We ran r2SCAN+rVV10 on the (0001) facet of hexagonal InTe in P6_3/mmc, no. 194 (outermost layer Te, subsurface In) and found that its outward displacement of the outermost Te atoms relative to the slab centre is 0.00 Å.
When the (201) surface of Ti4CO5 in C2/m (ending in O over Ti and Ti and, on the other side, ending in O over O, Ti and Ti) is calculated with r2SCAN+U, the average surface energy is 1.15 J/m^2 and the mean direction-averaged surface stress (tensile positive) is -0.3 N/m.
When a La dopant on a Sr site (La_Sr) in monoclinic Sr3B6O11F2 in P2_1, no. 4 (Wyckoff position 2a (0.45, 0.16, 0.95)) is calculated with r2SCAN with HSE06 band edges, the number of unpaired spins in charge state +1 is 0.00, the number of unpaired spins in charge state 0 is 1 and the number of unpaired spins in charge state -1 is 0.00.
When a random mixed crystal of Sc0.75Lu0.25VO4 in I4_1/amd, no. 141 is calculated with DFT-r2SCAN, the formation enthalpy is -3.2 eV/atom.
When the (10-10) facet of hexagonal Zr5Pb3Sb in P6_3/mcm, no. 193 (outermost layer Pb, subsurface Zr) is calculated with DFT-r2SCAN, the outward displacement of the outermost Pb atoms relative to the slab centre is 0.11 Å.
When the (111) facet of orthorhombic Ca2TiO4 in Fddd, no. 70 (outermost layer Ca, subsurface O) is calculated with DFT-r2SCAN, the outward displacement of the outermost Ca atoms relative to the slab centre is -0.17 Å.
When the (010) surface of Ba13Bi11O36 in P-1 (ending in 4 O over 2 O) is calculated with DFT-r2SCAN, the surface energy is 0.6 J/m^2.
When TiNbN2 in P4/mmm is calculated with DFT-r2SCAN, the formation enthalpy is -1.5 eV/atom.